SiH2OC(CH3)(CHC(CH3)(O))* → acac* + SiH2* on Mo(321), acac: acetylacetonate by rev-vdW-DF2 => O-Si bond length in the transition state (breaking bond) 2.12 angstrom, abs(ν_imag) at the TS, rigid slab 70 cm-1, net QTAIM charge on the adsorbate in the transition state -1.62 e, zero-point energy correction to the forward activation energy -0.01 eV
elementary step SiH3OH* + * → SiH3* + OH* on Si-terminated Mo5Si3(110) by rev-vdW-DF2 => O-Si bond length in the transition state (breaking bond) 2.54 angstrom, abs(ν_imag) at the TS, rigid slab 169 cm-1, net QTAIM charge on the adsorbate in the transition state -0.91 e, zero-point energy correction to the forward activation energy -0.05 eV
reaction SiHOH* → OH* + SiH* on Mo/Si-terminated tetragonal MoSi2(110) by rev-vdW-DF2 => O-Si bond length in the transition state (breaking bond) 2.33 angstrom, abs(ν_imag) at the TS, rigid slab 192 cm-1, net QTAIM charge on the adsorbate in the transition state -0.67 e, zero-point energy correction to the forward activation energy -0.01 eV